Calculated properties

Pd atom occupying an Ti site in amorphous Ti42C17N41, averaged over sites
functional: DFT (r2SCAN)
remark: not checked against measurements; a learned potential made the glass
substitution energy (against bulk Pd and bulk Ti): 4.08 eV

Mg in place of one Ti atom 1.3 Å below the Al-terminated Al3Ti(110) surface
functional: r2SCAN+rVV10 on rescaled rev-vdW-DF2 geometries
remark: the same calculation in rev-vdW-DF2 missed its lab check on pure metals
substitution energy (Mg taken from solid Mg, Ti returned to solid Ti): 1.69 eV
segregation energy (from the like site 4.0 Å deep, negative if this site is favored): 0.04 eV